Simulation summary

compound & symmetry & system & functional & remark & result \\
\hline
hexagonal Zr3CuGa5 & No. 189 & - & vdW-DF-cx & - & D(E) averaged from about 0.2 eV below to about 0.2 eV above E_F 0.684 states/eV per atom \\
Ti4Si3Pt & Cmmm & - & r2SCAN+SOC & - & D(E) averaged from about 0.2 eV below to about 0.2 eV above E_F 0.570 states/eV per atom \\
tetragonal Ni2CuAl & No. 139 & - & DFT (r2SCAN) & - & D(E) averaged from about 0.2 eV below to about 0.2 eV above E_F 0.307 states/eV per atom; average v_F 7.070 10⁵ m/s \\
monoclinic Sn2TiTe6 & No. 12 & - & rVV10 & - & D(E) averaged from about 0.2 eV below to about 0.2 eV above E_F 0.693 states/eV per atom \\
tetragonal BaPdGe3 & No. 107 & -1% uniaxial strain along [110] & r2SCAN+D3(BJ)-ATM & - & D(E) averaged from about 0.2 eV below to about 0.2 eV above E_F 0.375 states/eV per atom; energy difference ΔE with respect to the unstrained lattice 0.708 meV atom⁻¹; uniaxial stress (tension positive) -0.966 GPa \\
cubic Mo6IrAl & No. 200 & - & DFT (LDA) & doubtful & D(E) averaged from about 0.2 eV below to about 0.2 eV above E_F 1.021 states/eV per atom \\
Ta3Nb3Ir2 & R32 & - & DFT (LDA) & - & D(E) averaged from about 0.2 eV below to about 0.2 eV above E_F 0.577 states/eV per atom \\
tetragonal MoGeSi & No. 107 & - & WC & - & D(E) averaged from about 0.2 eV below to about 0.2 eV above E_F 0.129 states/eV per atom \\
tetragonal TaZnGa2 & No. 123 & - & r2SCAN+rVV10 & - & D(E) averaged from about 0.2 eV below to about 0.2 eV above E_F 0.446 states/eV per atom; average v_F 6.738 10⁵ m/s \\
tetragonal LaLi4Ag2 & No. 139 & on the lattice of LaPd4Ag2 & HSEsol+SOC & - & D(E) averaged from about 0.2 eV below to about 0.2 eV above E_F 0.482 states/eV per atom \\
PtAl4 & R-3m & - & DFT (r2SCAN) & - & D(E) averaged from about 0.2 eV below to about 0.2 eV above E_F 0.364 states/eV per atom; ħω_p (directional average) 7.978 eV; free-carrier plasma energy in the ab plane 7.746 eV; Drude plasma frequency for light polarized along c 8.421 eV; direction-averaged ρλ 8.609 10⁻¹⁶ Ω m²; basal-plane ρλ 9.302 10⁻¹⁶ Ω m² \\
cubic Ti4N & No. 221 & - & WC & - & D(E) averaged from about 0.2 eV below to about 0.2 eV above E_F 0.975 states/eV per atom \\